Computed values

r2SCAN predicts that zinc-site aluminum (next to 4 Hf, 4 Y and 3 Zn) in Y2Hf3Zn2 [R3m, no. 160] (1 of 8 replaced) has a substitution energy of -0.07 eV.
LDA predicts that Sn substituting for Si (site 2 of 7) in Ge7Si7C2 [P1] (1 in 14) (remark: doubtful: it includes the strain energy of another functional's geometry) has a substitution energy of 0.79 eV.